[GGA-PBEsol] ZrNb₂WN₄ (zirconium niobium tungsten nitride) (P3m1), (112̄0) slab, d_slab = 5.9 Å: γ_surf = 2.43 J/m2
[GGA-PBEsol] MnCo5Ga6 (Immm), (001) surface, 6.0 Å film: vacuum work function = 4.84 eV
[r²SCAN] CaInO₂Cl (C2/m), neutral Cl vacancy, simulation box of 30 atoms: mean outward relaxation of the nearest neighbours around the defect = 0.057 Å, largest host-atom relaxation distance = 0.301 Å
[OFR2] ordered In₀.₈₇₅Ga₀.₁₂₅P₀.₃₇₅As₀.₆₂₅ (P1), neutral As vacancy (site 3 of 5), 32-atom simulation cell, with respect to the elemental phases (remark: doubtful: it includes the strain energy of another functional's geometry): formation enthalpy = 2.69 eV
[r²SCAN] BaWN3 (C2/m): volume per atom = 16.9 Å³ per atom
[HSE] ordered Mg₀.₇₅Cd₀.₂₅Se (P4̄3m), Cu substitutional on Cd, 1 in every 8 substituted (remark: doubtful: it includes the strain energy of another functional's geometry): ΔE_sub = 1.94 eV
[GGA-PBEsol] L12 Ni₃Ge, Mn substitutional on Ge, 1 in every 8 substituted: electronic DOS in a window of about ±0.4 eV centered on the Fermi energy = 0.822 states/eV per atom, spin polarization P close to the Fermi level = 4.33 %, net magnetic moment of the simulation cell (spin only) = 5.216 μB, largest local spin magnetic moment μ_spin = 3.121 μB
[optB88-vdW] ordered Ga₀.₇₅Al₀.₂₅P₀.₅Sb₀.₅ (Pm), neutral antisite P on the Sb sublattice (next to 4 Ga), 32-atom simulation cell, with respect to the elemental phases (remark: doubtful: it includes the strain energy of another functional's geometry): formation enthalpy = -0.87 eV
[DFT-LDA] TaMo₃Se₈ (tantalum molybdenum selenide) (Pm), freestanding sheet, 1 ML: calculated bandgap energy = 0.00 eV
[PBEsol+DMFT] Ni-Au compound Ni₇Au₂ (P3̄1m): largest local d moment surviving at long times in the paramagnet = 0.401 μB, max. instantaneous d moment = 1.036 μB
[N12] Zr-Pd-In compound Zr₁₂PdIn₃ (P4/mmm): electronic DOS in a window of about ±0.4 eV centered on the Fermi energy = 1.063 states/eV per atom
[r²SCAN] Sc₂V₂O₇ (scandium vanadium oxide) (C2/m), (010) slab, d_slab = 13.3 Å: ionization energy = 3.56 eV
[GGA-PBEsol] Ti-Ni-Ga compound TiNi₂Ga (P4/mmm), neutral Ti vacancy, 32-atom simulation cell, with respect to the elemental phases: formation enthalpy = 2.58 eV
[WC] Ti-Hg compound TiHg, (101)-oriented film, about 14 Å thick, with cadmium in place of the outermost mercury: net magnetization = 0.47 μ_B/atom
[GGA-PBEsol] Al₃Ga₃N₂P₃As (Cm): volume per atom = 17.0 Å³ per atom
[HISS+SOC] Y-Au-Ga compound Y₃Au₄Ga₂ (C2/m), (001) slab, d_slab = 7.7 Å (remark: doubtful: it includes the strain energy of another functional's geometry): γ_surf = 1.16 J/m2